DFT results

the reaction Al(N(CH3)2)2* → Al(N(CH3)2)* + N(CH3)2* on Al-terminated RuAl(100) was studied in optB88-vdW//rev-vdW-DF2 (remark: this method puts whole depositions too far uphill), where its Δ_rE for separately adsorbed species equals 0.52 eV.

Within r²SCAN+rVV10, an isolated Mo adatom on a pseudomorphic Nb monolayer on Ta(110) (remark: the added element's arrangement is assumed) is found to have a shortest distance to an Nb atom at the transition state of the lowest-barrier hop of 2.35 angstrom, a height above the topmost atom of the clean surface at the saddle point of the lowest-barrier hop of 1.74 angstrom, a Bader charge at the transition state of the lowest-barrier hop of -0.43 e and an absolute Hirshfeld spin moment of the adatom at the saddle point of the easiest hop of 0.00 μB.